First-principles data

| Compound | System | Functional | Remark | Result |
|---|---|---|---|---|
| clean Mo(110) | reaction Ru(tmm)(CO)3 → Ru(tmm)(CO)3* (between the inhibitors; Ru(tmm)(CO)3 = tricarbonyl(trimethylenemethane)ruthenium) at a full inhibitor layer of ethanol (bound by EtOH → C2H5O* + ½ H2; 5.9 per nm²), less one molecule per cell,, surface cell area 1.54 nm² | r2SCAN+rVV10 | not checked against measurements; the inhibitors move aside, over an unknown barrier; the reference layer relaxed to a lower form | reaction energy with the products still adsorbed, referenced to the separated reactants -3.95 eV |
| reaction Ru(Me-amd)2(CO)2* → Ru(Me-amd)(CO)2* + Me-amd* on Ru(10-11) | Me-amd: N,N'-dimethylacetamidinate | r2SCAN+rVV10//rev-vdW-DF2 | this method puts whole depositions too far uphill | reaction energy with each species adsorbed separately -1.27 eV |
| reaction RhO(MeCp)* → RhO* + (MeCp)* on Rh(111) | - | r2SCAN+rVV10//rev-vdW-DF2 | this method puts whole depositions too far uphill; the slab's lower magnetic state isn't used | reaction energy with each species adsorbed separately 0.12 eV |
| OH-terminated amorphous SiO₂ (4.1 OH/nm²) | reaction O-H* + O-GaMe2* → (O)2GaMe* + CH4 (later ligand exchange; following O-H* + GaMe3 → O-GaMe2* + CH4; the grafted Ga is bonded to one O and one OH of the surface), 1.45 nm² supercell | ωB97M-V//r2SCAN+rVV10 with a CCSD(T) cluster correction | not checked against measurements; one patch of a glass that a learned potential made | energy change of reaction, final state = separated products -0.12 eV; pre-desorption reaction energy (to adsorbed products) -0.24 eV; desorption energy of the gaseous product 0.13 eV |